First-principles data

[r²SCAN+rVV10] ScCsO2 (I-42d), (301)-oriented surface: surface formation energy = 1.10 J m-2
[r²SCAN] CoW2NbB3 (Cmcm), (041)-oriented surface: surface formation energy = 3.57 J m-2